With PBEsol, we obtain for KV2O5 (Pmmn) an average volume per atom of 14 Å^3/atom.
Calculations on Be19SiS19 (P3) with r²SCAN yield an average volume per atom of 15 Å^3/atom.